Ti5CuSb2 (I4/mcm), (100) surface, ending in Ti over Sb | r2SCAN meta-GGA | sphere-integrated magnetic moment of the topmost titanium atoms 0.62 Bohr magnetons